Simulation summary

Q: What does DFT-PBEsol give for the Ge_Al defect in Al (space group I4/mmm) (sublattice concentration 1/36)?
A: The ΔE_sub is 0.28 eV.

Task: estimate the DFT-PBE result for the Zr_Ti defect in TiTaSi4 (space group F222) (sublattice concentration 1/6).
Answer: ΔE_sub 0.14 eV

Q: What does PET-OMat-S (machine-learned potential) give for the S_I defect in a sheet of ZnI2 (sublattice concentration 1/24)?
A: The ΔE_sub is 1.29 eV.

Task: estimate the DFT-PBE result for the P_Se defect (next to 3 Sb) in a sheet of Bi2Sb4Se6Te3 (sublattice concentration 1/12).
Answer: ΔE_sub 1.38 eV

Q: What does DFT (LDA) give for the Zn_Al defect (site 2 of 2) in GaAlO3 (space group R3) (sublattice concentration 1/8) (remark: doubtful: it includes the strain energy of another functional's geometry)?
A: The ΔE_sub is 5.96 eV.

Q: What does DFT-r2SCAN give for the Sb_W defect in WTaSe3Te (space group P3m1) (sublattice concentration 1/4) (remark: doubtful: it includes the strain energy of another functional's geometry)?
A: The ΔE_sub is 3.48 eV.

Task: estimate the DFT-PBE result for the Ge_P defect in GaP (space group I-4m2) (+2.4% (001) epitaxial strain, dopant fraction 1/16).
Answer: ΔE_sub 1.50 eV

Task: estimate the rev-vdW-DF2 result for vanadium substituting for Pb in TiPbS2Se2 (space group P3m1) (sublattice concentration 1/4).
Answer: ΔE_sub -3.00 eV

Task: estimate the DFT (LDA) result for the C_N defect in H4NF phase I (sublattice concentration 1/6) (remark: doubtful).
Answer: ΔE_sub 5.35 eV

Task: estimate the DFT-r2SCAN result for S substituting for Se in rock-salt YSe (space group Fm-3m) (1 in 16).
Answer: ΔE_sub -0.53 eV

Q: What does MACE-MPA-0 (machine-learned potential) give for the Fe_Cu defect in CuAl4 (space group I4/mmm) (sublattice concentration 1/5)?
A: The ΔE_sub is -0.49 eV.

Q: What does DFT-PBE give for Al substituting for Sn (site 2 of 2) in SnSi4 (space group Cm) (1 in 6) (remark: doubtful: it includes the strain energy of another functional's geometry)?
A: The ΔE_sub is -0.10 eV.

Task: estimate the MACE-MPA-0 (machine-learned potential) result for the S_P defect in AlP (space group Imm2) (-1% (110) epitaxial strain, dopant fraction 1/16).
Answer: ΔE_sub -0.31 eV

Task: estimate the DFT-PBE result for the Cd_V defect in VAl3O6 (space group R3) (sublattice concentration 1/4).
Answer: ΔE_sub 2.77 eV

Task: estimate the PBE+D3 result for the As_Sn defect in SnGe4Si (space group P1) (sublattice concentration 1/6) (remark: doubtful: it includes the strain energy of another functional's geometry).
Answer: ΔE_sub 0.17 eV

Q: What does optB88-vdW give for the Ga_Ge defect in CaHgGeSe3 (space group P-6) (sublattice concentration 1/6) (remark: doubtful: it includes the strain energy of another functional's geometry)?
A: The ΔE_sub is -0.87 eV.

Task: estimate the r2SCAN+D3(BJ) result for the Bi_Sn defect in SnGe2O6 (space group C2/c) (sublattice concentration 1/4) (remark: doubtful: it includes the strain energy of another functional's geometry).
Answer: ΔE_sub 2.86 eV

Q: What does DFT-PBEsol give for the O_N defect in gamma-Ge3N4 (space group Fd-3m) (sublattice concentration 1/16)?
A: The ΔE_sub is -1.18 eV.

Task: estimate the DFT-r2SCAN result for the Bi_Ti defect in BaSrTiZrO6 (space group F-43m) (sublattice concentration 1/4) (remark: doubtful: it includes the strain energy of another functional's geometry).
Answer: ΔE_sub 8.29 eV

Task: estimate the r2SCAN+SOC result for the Zn_Si defect (next to 2 Co and 2 Ni) in CoNi2Si6 (space group Immm) (sublattice concentration 1/24) (remark: doubtful: it includes the strain energy of another functional's geometry).
Answer: ΔE_sub 0.48 eV

Task: estimate the DFT (LDA) result for the O_N defect in cubic BN (sublattice concentration 1/27) (remark: doubtful: it includes the strain energy of another functional's geometry).
Answer: ΔE_sub 2.28 eV

Task: estimate the vdW-DF-cx result for the Mo_V defect in VCoSb (space group F-43m) (sublattice concentration 1/8) (remark: doubtful: it includes the strain energy of another functional's geometry).
Answer: ΔE_sub 1.01 eV

Q: What does DFT-PBEsol give for As substituting for Se in KNbSe2 (space group P63/mmc) (under -2% of biaxial strain in the (0001) plane, 1 in 16) (remark: doubtful: it includes the strain energy of another functional's geometry)?
A: The ΔE_sub is 1.40 eV.

Q: What does PET-OMat-S (machine-learned potential) give for Ta substituting for Nb in Nb (space group Im-3m) (1 in 32)?
A: The ΔE_sub is -0.01 eV.

Task: estimate the optB88-vdW result for In substituting for Ge (site 6 of 6) in Sn2Ge3 (space group Cm) (1 in 18) (remark: doubtful: it includes the strain energy of another functional's geometry).
Answer: ΔE_sub 0.37 eV

Q: What does DFT-PBE give for C substituting for Si in Pd2SiGe (space group Pmc21) (1 in 8) (remark: doubtful: it includes the strain energy of another functional's geometry)?
A: The ΔE_sub is 4.17 eV.

Task: estimate the DFT (LDA) result for the Sr_La defect in orthorhombic LaScO3 (sublattice concentration 1/8) (remark: doubtful: it includes the strain energy of another functional's geometry).
Answer: ΔE_sub 3.69 eV

Task: estimate the DFT-PBEsol result for Ag substituting for Ru in LaRu2Cd2B (space group P4/mmm) (1 in 8).
Answer: ΔE_sub 0.26 eV

Q: What does MACE-MPA-0 (machine-learned potential) give for the Sn_Ti defect in TiMoS2Te2 (space group P3m1) (sublattice concentration 1/4) (remark: doubtful: it includes the strain energy of another functional's geometry)?
A: The ΔE_sub is 2.86 eV.

Task: estimate the DFT-PBEsol result for Ta substituting for Zr in ZrSiC2 (space group P63mc) (1 in 8).
Answer: ΔE_sub 0.44 eV

Task: estimate the PBE+D3(BJ) result for the Cd_Ga defect in In2GaSbAs2 (space group P3m1) (sublattice concentration 1/4) (remark: doubtful: it includes the strain energy of another functional's geometry).
Answer: ΔE_sub 0.86 eV

Task: estimate the r2SCAN+rVV10 result for the Ga_Zn defect (site 2 of 5) in MgZn5S3Te3 (space group Pm) (sublattice concentration 1/10) (remark: doubtful: it includes the strain energy of another functional's geometry).
Answer: ΔE_sub 1.49 eV